Calculated properties

Crystal; Case; Functional; Remark; F binding energy relative to interstitial F 7.0 Å into a-InGaZn4O7, positive if bound, EF at the VBM of a-InGaZn4O7 [eV]
O-deficient site (V_O) with added F close to the a-Al2O3/a-InGaZn4O7 interface; distance from interface 1 into the amorphous InGaZn4O7: 1.0 Å; HSE06; "one site in one model; a lower structure may be missing; not checked against measurements"; 1.37